Task: estimate the r2SCAN+rVV10 result for the reaction Al-O + CH3OH → Al-OCH3 + H-O of one molecule with one Al-O bond in non-crystalline LaAlO3 (product, at a typical 1.75 Å Al–O bond, attacked Al bonded to 4 O, leaving O to 2 Al and 2 La at 85°, 121° and 126° to the bond) (remark: a learned potential made the glass; other bonds change too; the attacked bond doesn't fully break).
Answer: Bader charge of the attacked Al 2.50 e, Bader charge of the leaving O -1.50 e, Bader charge of the molecule's O -1.42 e and Bader charge of the transferred H 0.62 e

Task: estimate the r2SCAN+rVV10 result for the reaction Al-N + CH3OH → Al-OCH3 + H-N of one molecule with one Al-N bond in non-crystalline AlN (at one 1.9 Å bond picked for a low transition state, with the attacked Al bonded to 4 N, and the leaving N to 5 Al at angles of 85°, 96°, 104° and 133° to the bond, with the molecule beside it, before it reacts) (remark: a learned potential made the glass; other bonds change too).
Answer: Bader charge of the attacked Al 2.41 e, Bader charge of the leaving N -2.36 e, Bader charge of the molecule's O -1.33 e and Bader charge of the transferred H 0.56 e

Task: estimate the r2SCAN+rVV10 result for the reaction Al-O + HBr → Al-Br + H-O of one molecule with one Al-O bond in non-crystalline Al2SiO5 (molecule still intact beside one typical 1.81 Å bond, original first shell of the target Al: 4 O, of the leaving O: 3 Al at 110° and 115° to the bond) (remark: a learned potential made the glass).
Answer: Bader charge of the attacked Al 2.50 e, Bader charge of the leaving O -1.66 e, Bader charge of the molecule's Br -0.08 e and Bader charge of the transferred H 0.10 e